First-principles data

- monoclinic hafnium(IV) oxide [P2₁/c, #14], Hf-site Re, net charge +3 e: r²SCAN (remark: such values missed their lab check) O 1s BE shift vs. defect-free bulk in the initial-state approximation (single atom 2.2 Å from the defect centre, higher-valued of 2 environments at this distance) 1.31 eV, O 1s binding energy shift relative to defect-free bulk in the initial-state approximation (single atom 3.6 Å from the defect centre) 0.54 eV, O 1s binding energy shift relative to defect-free bulk in the initial-state approximation (single atom 4.4 Å from the defect centre) 0.78 eV
- monoclinic ZrO2 [P21/c], La on Zr's site next to a vacancy of O, charge +1, on the O site with 3 Zr at 2.05 to 2.16 Å: r²SCAN (remark: such values missed their lab check) O 1s binding energy shift relative to defect-free bulk in the initial-state approximation (single atom 4.7 Å from the defect centre) 0.33 eV, O 1s binding energy shift relative to defect-free bulk in the initial-state approximation (single atom 5.0 Å from the defect centre) 0.63 eV
- hafnium zirconate (HfZrO₄) [Pc, #7], Hf-site La paired with O-site C, ferroelectric orthorhombic phase with alternating (001) planes of Hf and Zr, q = -1, at the O site neighboring 2 Hf at 2.12–2.24 Å and 2 Zr at 2.15–2.26 Å: r²SCAN (remark: such values missed their lab check) O 1s binding energy shift from the defect-free crystal in the initial-state approximation, for one atom 2.4 Å from the defect centre (lower value of 2 site types at this distance) -0.36 eV, O 1s BE shift vs. defect-free bulk in the initial-state approximation (single atom 2.4 Å from the defect centre, higher-valued of 2 environments at this distance) -0.16 eV, O 1s binding energy shift from the defect-free crystal in the initial-state approximation, for one atom 2.7 Å from the defect centre (lower value of 2 site types at this distance) -0.32 eV, O 1s BE shift vs. defect-free bulk in the initial-state approximation (single atom 2.7 Å from the defect centre, higher-valued of 2 environments at this distance) 1.45 eV, O 1s binding energy shift relative to defect-free bulk in the initial-state approximation (single atom 2.8 Å from the defect centre) 0.09 eV, O 1s binding energy shift relative to defect-free bulk in the initial-state approximation (single atom 3.0 Å from the defect centre) -0.43 eV
- cubic yttrium sesquioxide, Y-site Si paired with O-site N, net charge 0, at the Y lattice position having 6 O atoms 2.25 to 2.33 Å away: r²SCAN (remark: such values missed their lab check) initial-state O 1s core-level binding-energy shift relative to the perfect crystal, averaged over 2 atoms 2.2 Å from the defect center 0.59 eV, O 1s binding energy shift relative to defect-free bulk in the initial-state approximation (single atom 2.3 Å from the defect centre) 0.38 eV, initial-state O 1s core-level binding-energy shift relative to the perfect crystal, averaged over 2 atoms 2.9 Å from the defect center -0.59 eV, O 1s binding energy shift from the defect-free crystal in the initial-state approximation, for one atom 3.6 Å from the defect centre (lower value of 2 site types at this distance) -0.06 eV, O 1s BE shift vs. defect-free bulk in the initial-state approximation (single atom 3.6 Å from the defect centre, higher-valued of 2 environments at this distance) 0.00 eV, O 1s binding energy shift relative to defect-free bulk in the initial-state approximation (single atom 3.8 Å from the defect centre) -0.03 eV